| formula | symmetry | case | method | remark | result |
|---|---|---|---|---|---|
| clean TiN (100) facet | - | reaction C4H9S* → C4H9* + S* at a full inhibitor layer of butanethiol (bound by BuSH → C4H9S* + ½ H2; 5.6 per nm²), 1.78 nm² of surface per supercell | optB88-vdW//r2SCAN+rVV10 | r2SCAN+rVV10 missed its lab check on layers' densities and losses | barrier height 2.41 eV |
| Cl on O's site in a stack of orthorhombic Hf0.5Zr0.5O2 between TiN(111) electrodes with 5.6 more O per nm² | - | 1.5 Å from the electrode's outer plane at interface 1, at a site bonded to 2 Hf + 3 Ti, 6.3×10¹³ per cm² | PBEsol | one site in one model | electrons donated by the defect to the electrode (Bader) 0.44; net atomic charge of Cl from Bader analysis -0.80 e |
| amorphous oxide of In and Zn in the atomic ratio 2:1 | - | In atom (bonded to 5 O; 2.60 Å from the defect) at interstitial H (charge -1; as a hydroxyl; nearest metals Zn at 2.5 Å, Zn at 2.6 Å, In at 2.6 Å, In at 2.6 Å and In at 2.8 Å) | HSE06 on r2SCAN geometries | such values missed their lab check, which had only other elements; a learned potential made the glass; it may ionize in a larger cell; metals trap two of the electrons, and in HSE06 such forms are almost never as stable as charge +1; includes a lasting rearrangement of the glass | quadrupole coupling constant C_Q of ¹¹⁵In 112 MHz |
| amorphous Al2O3 with 7.2 OH per nm² | - | reaction SiMe2Cl2 → SiMe2Cl* + Cl* (SiMe2Cl2 = dichlorodimethylsilane), 1.11 nm² cell, gas at 10 Pa | transition-state theory on HSE06-D3(BJ)//r2SCAN+rVV10 | r2SCAN+rVV10 missed its lab check on sticking probabilities; a lower path may exist; one patch of a glass that a learned potential made; the slab has a lower form; with estimated vibrations | log k (base 10, k in s⁻¹) for the surface reaction from the adsorbed state at 250 °C 1.6 |
| the aqueous cleavage of the Si-O bond of Si(OSiH3)F2-OSiH3 (a cluster model of SiO2) by two HF | - | 3 further explicit waters, etchant at 1 mol/L, its parts already together, associative path | ωB97M-V/SMD//B3LYP-D4 | this method missed its lab check | ΔG of the reactant complex vs. separated reactants (25 °C) 34.4 kJ mol⁻¹; free energy of the Si–F bond-forming transition state TS1 relative to the isolated reactants at 25 °C 41.7 kJ mol⁻¹; relative free energy ΔG of the adduct IM1 at 25 °C (separated reactants taken as zero) 30.4 kJ mol⁻¹; G(INT2, adduct) − G(separated reactants) at 25 °C 40.8 kJ mol⁻¹; Gibbs energy ΔG of the Si–O bond-breaking transition state TS3 at 25 °C referenced to infinitely separated reactants 47.7 kJ mol⁻¹; Gibbs free energy change from the separated reactants to the product complex at 25 °C 10.9 kJ mol⁻¹ |
| the Σ25 (710)[001] symmetric tilt grain boundary in fcc Al | - | - | PBEsol + Landauer transport | the same calculation in r2SCAN missed its lab check | resistance-area product 0.255 fΩ m²; mean electron reflectivity 28.2 %; Landauer conductance per unit cross-sectional area 1.104 ×10¹⁵ S/m² |
| Ne/1H-MoS2 (one Ne atom, pristine free-standing monolayer) | - | - | r2SCAN+rVV10 | r2SCAN+rVV10 missed its lab check on the few such cases measured | energy of the penetration transition state with respect to the free gas 8.08 eV; adsorption energy E_ads in the physisorbed state (negative when bound) -0.054 eV; energy change from the free gas to the well inside the opening 8.04 eV; penetration barrier relative to the physisorption minimum 8.14 eV; maximum energy along the penetration path relative to the in-pore well 0.047 eV |
| isolated Mg atom on defective free-standing ML 1H-TaS2 (one V_S, upper S sublayer) | - | - | rev-vdW-DF2 | not checked against measurements | E_a for penetration of the sheet from above, from the landing site 2.75 eV; penetration barrier from below, relative to the landing site 2.45 eV |
| ClF3 adsorbed on hydroxylated monoclinic HfO2(-111), with 2.3 terminal OH, 2.3 bridging OH and 2.3 H2O per nm² | - | coverage 0.76 per nm², intact | rev-vdW-DF2//r2SCAN+rVV10 | not checked against measurements; partly dissociated, with a bond stretched by over 18% | E_slab+ads − E_slab − E_ads,free -1.63 eV |
| a-Si3N4 with 4.3 NH2/nm² and 4.3 NH/nm² | - | bis(ethylbenzene)molybdenum adsorbed on a full inhibitor layer of butanal (bound by butanal → C4H8O*; 0.9 per nm²), 1.16 nm² of surface per supercell | transition-state theory on optB88-vdW//r2SCAN+rVV10 | not checked against measurements; crowded by its periodic images; one patch of a glass that a learned potential made; the slab has a lower form; with estimated vibrations | molecular desorption activation energy from the local Arrhenius slope at 250 °C 1.26 eV; log10(k_des/s⁻¹) for molecular desorption at 150 °C 3.4; log10(k_des/s⁻¹) for molecular desorption at 250 °C 6.3; log10(k_des/s⁻¹) for molecular desorption at 350 °C 8.2 |
| gaseous IrCl2Br | - | name: bromodichloroiridium | binary-encounter-Bethe (BEB) theory on Hartree-Fock orbitals with an ωB97M-V threshold | not checked against measurements; Hartree-Fock's electronic state may differ from DFT's | total ionization cross section at an incident electron energy of 10 eV 0.0208 Å²; total ionization cross section at an incident electron energy of 12 eV 0.259 Å²; total ionization cross section at an incident electron energy of 15 eV 1.72 Å²; total ionization cross section at an incident electron energy of 20 eV 5.17 Å²; total ionization cross section at an incident electron energy of 30 eV 9.77 Å²; total ionization cross section at an incident electron energy of 50 eV 13.5 Å² |
| free pair of neutral nitrogen and selenium atoms | - | lowest state found, referenced to the free atoms | scalar-relativistic CCSD(T) | not checked against measurements | interaction energy at a separation of 1 Å 34.77 eV; interaction energy at a separation of 1.1 Å 17.69 eV; interaction energy at a separation of 1.2 Å 7.558 eV; interaction energy at a separation of 1.3 Å 1.752 eV; interaction energy at a separation of 1.4 Å -1.394 eV; interaction energy at a separation of 1.5 Å -2.890 eV |
| cristobalite-like germanium diselenide | I-42d | interstitial P atom (P_i) | HSE06 | - | closest phosphorus–selenium distance, charge state +1 2.21 angstrom; closest phosphorus–selenium distance, charge state 0 2.15 angstrom; closest phosphorus–selenium distance, charge state -1 2.21 angstrom |
| gas-phase dissociative electron attachment e⁻ + GaMe2(nPr) → GaMe2⁻ + nPr | - | - | CCSD(T)//ωB97X-D3(BJ) | not checked against measurements | thermochemical onset at 0 K 2.08 eV |
| the gas-phase dissociation Pt(MeCp)Me3 → Pt(MeCp)Me2 + CH3 | - | - | ωB97M-V//ωB97X-D3(BJ) | not checked against measurements | bond strength (BDE, 0 K) 2.22 eV |
| aluminum nitride | - | complex of a vacant N site and a vacant Al site (VN–VAl), charge +3, spin 3/2, about Cs symmetry, nucleus: Al with 4 N at 1.87 to 1.88 Å, 1.88 Å from the atom with the most spin | PBEsol on HSE06 geometries | a state with opposed spins is lower; the ground state is unsure | ²⁷Al quadrupolar coupling constant -2.24 MHz; N↑ − N↓ in the atom's Voronoi cell 0.003 electrons |